Ni2AuInSb in P3m1, (11-20) surface, 4.2 Å film / PBEsol+DMFT / largest lasting magnetic moment of any d shell in the paramagnetic regime: 0.186 Bohr magnetons / maximum equal-time d-shell moment: 0.992 Bohr magnetons / effective mass enhancement: 1.484
CrSeI in Pmmn / rVV10 / minimum optical phonon frequency ω_min at the Γ point (imaginary modes negative): 51.69 cm^-1
α-V2O5 in Pmmn, No. 59, Zn replacing vanadium (Zn(V)), 1 in 8 / LDA+U / computed ε(lowest unoccupied) − ε(highest occupied): 0.000 eV
mu-Nb7Fe6 / MEAM (force field) / single-crystal elastic constant C44: 53.00 GPa / VRH Poisson's ratio: 0.378 / polycrystalline P-wave velocity: 5.433 km/s / polycrystalline transverse sound velocity: 2.407 km/s / elastic Debye temperature θ_D: 328.1 K